* Ti4IrZn (P4/mmm): PET-OMat-S (machine-learned potential) G_VRH 65.16 GPa, isotropic Young's modulus in the Voigt–Reuss–Hill (VRH) scheme 168.0 GPa, C11 207.5 GPa, C12 96.69 GPa, C13 111.4 GPa, C33 152.0 GPa
* MoAu6Al (P4/mmm): EAM (force field) (remark: not the ground state) G_VRH 24.91 GPa, isotropic Young's modulus in the Voigt–Reuss–Hill (VRH) scheme 70.59 GPa, C11 159.2 GPa, C12 128.1 GPa, C13 135.5 GPa, C33 161.2 GPa
* tetragonal Hf-Pd-In compound HfPd6In (P4/mmm): PET-OMat-S (machine-learned potential) G_VRH 63.12 GPa, isotropic Young's modulus in the Voigt–Reuss–Hill (VRH) scheme 166.7 GPa, C11 214.5 GPa, C12 123.9 GPa, C13 128.0 GPa, C33 201.1 GPa
* ZrP (Fm-3m): PET-OMAD-S (machine-learned potential) G_VRH 59.21 GPa, isotropic Young's modulus in the Voigt–Reuss–Hill (VRH) scheme 155.5 GPa, C11 332.3 GPa, C12 41.66 GPa, C44 29.12 GPa, Voigt-Reuss-Hill Poisson ratio ν_VRH 0.313
* tetragonal Co-Ni compound CoNi5 (P4/mmm): MACE-MPA-0 (machine-learned potential) G_VRH 100.9 GPa, isotropic Young's modulus in the Voigt–Reuss–Hill (VRH) scheme 262.2 GPa, C11 377.1 GPa, C12 97.03 GPa, C13 175.2 GPa, C33 313.7 GPa
* K3Ta2NbO9 (Cmmm): DFT (PBEsol) G_VRH 125.7 GPa, isotropic Young's modulus in the Voigt–Reuss–Hill (VRH) scheme 311.4 GPa, Voigt-Reuss-Hill Poisson ratio ν_VRH 0.239, longitudinal sound velocity v_l (polycrystalline) 7.649 km/s, transverse elastic wave velocity in the polycrystal 4.481 km/s
* cubic Sc-Rh-Ni-In compound ScRhNiIn (F-43m): PET-OMat-S (machine-learned potential) G_VRH 24.92 GPa, isotropic Young's modulus in the Voigt–Reuss–Hill (VRH) scheme 70.32 GPa, C11 136.1 GPa, C12 128.9 GPa, C44 66.85 GPa, Voigt-Reuss-Hill Poisson ratio ν_VRH 0.411
* trigonal In4NP2As (P3m1): DFT (PBEsol) G_VRH 27.90 GPa, isotropic Young's modulus in the Voigt–Reuss–Hill (VRH) scheme 73.89 GPa, C11 104.9 GPa, C12 52.68 GPa, C13 45.52 GPa, C33 135.1 GPa
* AgReO4 (I-4): MACE-MPA-0 (machine-learned potential) G_VRH 4.49 GPa, isotropic Young's modulus in the Voigt–Reuss–Hill (VRH) scheme 11.93 GPa, C11 19.52 GPa, C12 5.59 GPa, C13 9.98 GPa, C33 15.01 GPa
* rhombohedral Au2AgSi (gold silver silicide) (R-3m): MACE-MPA-0 (machine-learned potential) (remark: doubtful: it relaxed to a cell whose proportions differ from the given one's by over 8%) G_VRH 16.10 GPa, isotropic Young's modulus in the Voigt–Reuss–Hill (VRH) scheme 45.12 GPa, C11 90.03 GPa, C12 63.67 GPa, C13 99.63 GPa, C33 148.9 GPa
* Ag7Si (Fm-3m): GFN1-xTB (tight binding) G_VRH 18.60 GPa, isotropic Young's modulus in the Voigt–Reuss–Hill (VRH) scheme 52.96 GPa, C11 131.0 GPa, C12 107.3 GPa, C44 25.18 GPa, Voigt-Reuss-Hill Poisson ratio ν_VRH 0.423
* K2SeS (P63mc): PET-OMAD-S (machine-learned potential) G_VRH 9.42 GPa, isotropic Young's modulus in the Voigt–Reuss–Hill (VRH) scheme 23.82 GPa, highest Gamma-point phonon wavenumber of the calculated cell 349.9 1/cm, ΔE_mix vs. P63/mmc KS and P63/mmc KSe 10.35 meV per atom, Voigt-Reuss-Hill Poisson ratio ν_VRH 0.264, longitudinal sound velocity v_l (polycrystalline) 3.402 km/s
* InAl4P5 (I-4): SevenNet-l3i5 (machine-learned potential) G_VRH 38.58 GPa, isotropic Young's modulus in the Voigt–Reuss–Hill (VRH) scheme 98.89 GPa, C11 118.0 GPa, C12 48.40 GPa, C13 59.01 GPa, C33 109.9 GPa
* BaCu2SiSe2Te2 (C2): DFT (PBEsol) G_VRH 15.87 GPa, isotropic Young's modulus in the Voigt–Reuss–Hill (VRH) scheme 41.12 GPa, Voigt-Reuss-Hill Poisson ratio ν_VRH 0.296, longitudinal sound velocity v_l (polycrystalline) 3.131 km/s, transverse elastic wave velocity in the polycrystal 1.687 km/s
* tetragonal VTi3C2N2 (P4/mmm): SevenNet-0 (machine-learned potential) G_VRH 146.6 GPa, isotropic Young's modulus in the Voigt–Reuss–Hill (VRH) scheme 377.9 GPa, C11 569.7 GPa, C12 176.4 GPa, C13 163.8 GPa, C33 543.4 GPa
* orthorhombic ordered In0.75Al0.25As0.5Sb0.5 (Pmm2): PET-OMAD-S (machine-learned potential) G_VRH 22.71 GPa, isotropic Young's modulus in the Voigt–Reuss–Hill (VRH) scheme 58.97 GPa, Voigt-Reuss-Hill Poisson ratio ν_VRH 0.298, H_V (empirical estimate) 3.429 GPa, longitudinal sound velocity v_l (polycrystalline) 3.856 km/s, transverse elastic wave velocity in the polycrystal 2.067 km/s
* monoclinic ordered Cs0.5Rb1.5KTlTe2 (Pm): PET-OMat-S (machine-learned potential) G_VRH 3.34 GPa, isotropic Young's modulus in the Voigt–Reuss–Hill (VRH) scheme 9.02 GPa, Voigt-Reuss-Hill Poisson ratio ν_VRH 0.352, longitudinal sound velocity v_l (polycrystalline) 1.929 km/s, transverse elastic wave velocity in the polycrystal 0.922 km/s, Debye temperature Θ_D from the average sound velocity 84.42 K
* IrNiPb4 (P4/mmm): PET-OMat-S (machine-learned potential) G_VRH 13.40 GPa, isotropic Young's modulus in the Voigt–Reuss–Hill (VRH) scheme 37.60 GPa, C11 82.18 GPa, C12 68.93 GPa, C13 41.95 GPa, C33 113.0 GPa
* tetragonal CaTiIr2Ge (calcium titanium iridium germanide) (I-4m2): PET-OMat-S (machine-learned potential) G_VRH 31.99 GPa, isotropic Young's modulus in the Voigt–Reuss–Hill (VRH) scheme 88.46 GPa, C11 140.9 GPa, C12 108.6 GPa, C13 110.9 GPa, C33 212.0 GPa
* cubic Cu-Co compound Cu7Co (Fm-3m): MACE-MPA-0 (machine-learned potential) (remark: not the ground state) G_VRH 51.84 GPa, isotropic Young's modulus in the Voigt–Reuss–Hill (VRH) scheme 137.7 GPa, C11 166.2 GPa, C12 117.6 GPa, C44 85.61 GPa, Voigt-Reuss-Hill Poisson ratio ν_VRH 0.328
* trigonal Ge2BO3Br (P321): PET-OMAD-S (machine-learned potential) G_VRH 19.39 GPa, isotropic Young's modulus in the Voigt–Reuss–Hill (VRH) scheme 50.64 GPa, C11 98.61 GPa, C12 59.85 GPa, C13 15.60 GPa, C33 52.46 GPa
* orthorhombic Fr2CuAgS4 (francium copper silver sulfide) (Amm2): HISS G_VRH 5.69 GPa, isotropic Young's modulus in the Voigt–Reuss–Hill (VRH) scheme 15.38 GPa, highest Gamma-point phonon wavenumber of the calculated cell 414.8 1/cm, Voigt-Reuss-Hill Poisson ratio ν_VRH 0.350, longitudinal sound velocity v_l (polycrystalline) 2.458 km/s, transverse elastic wave velocity in the polycrystal 1.180 km/s
* Mn3Pd2PtNi6 (C2/m): SevenNet-0 (machine-learned potential) G_VRH 50.52 GPa, isotropic Young's modulus in the Voigt–Reuss–Hill (VRH) scheme 133.7 GPa, highest Gamma-point phonon wavenumber of the calculated cell 242.4 1/cm, ΔE_mix vs. P4/mmm MnPtNi2 and P4/mmm MnPdNi2 -4.384 meV per atom, Voigt-Reuss-Hill Poisson ratio ν_VRH 0.324, longitudinal sound velocity v_l (polycrystalline) 4.357 km/s
* tetragonal Ti-Ir-Cu compound TiIrCu2 (P4/mmm): PET-OMat-S (machine-learned potential) G_VRH 65.94 GPa, isotropic Young's modulus in the Voigt–Reuss–Hill (VRH) scheme 176.3 GPa, C11 256.6 GPa, C12 175.1 GPa, C13 134.4 GPa, C33 233.0 GPa